DFT results

Formula & Space group & Case & Functional & Remark & Conduction-band effective mass [m_0] \\
\hline
SeSr$_{4}$Te$_{3}$ & Cmmm & ε_[100] = +2.4%, uniaxial & GLLB-SC & doubtful & 0.39 \\
cubic lead titanate & Pm-3m & - & DFT (PBEsol) & doubtful & 0.64 \\